Simulation summary

Within DFT-PBEsol, the tetragonal Ti$_2$CrAg(110) surface [P4/mmm] (8.5 Å film) is found to have an average DOS within approximately ±0.2 eV of the Fermi level of 1.044 states/eV per atom. Within vdW-DF-cx, the orthorhombic TaPt$_2$(010) surface [Immm] (9.8 Å film) is found to have an average DOS within approximately ±0.2 eV of the Fermi level of 0.782 states/eV per atom. Within r²SCAN+SOC, the CsCl-type LaAg(110) surface [Pm-3m] (10.6 Å film) is found to have an average DOS within approximately ±0.2 eV of the Fermi level of 0.977 states/eV per atom. Within DFT-PBEsol, the tetragonal Zr$_3$Ti$_2$Ag(110) surface [P4/mmm] (6.5 Å film) (remark: doubtful) is found to have an average DOS within approximately ±0.2 eV of the Fermi level of 1.482 states/eV per atom. Within DFT (LDA), the orthorhombic YCoSn(100) surface [Pnma] (10.8 Å film) is found to have an average DOS within approximately ±0.2 eV of the Fermi level of 0.788 states/eV per atom. the tetragonal Ru$_4$Ir$_4$Ni(110) surface [I4/mmm] (11.3 Å film) was studied in DFT-r2SCAN, where its average DOS within approximately ±0.2 eV of the Fermi level equals 1.120 states/eV per atom. the rhombohedral TiTaZnC(11-20) surface [R3m] (4.6 Å film) was studied in DFT-r2SCAN, where its average DOS within approximately ±0.2 eV of the Fermi level equals 0.715 states/eV per atom. A (001)-oriented slab of HfTi$_2$Sb (about 8 Å thick (on the ordered crystal's own axes), with Nb for the outermost Ti) was studied in HISS, where its average DOS within approximately ±0.2 eV of the Fermi level equals 0.663 states/eV per atom.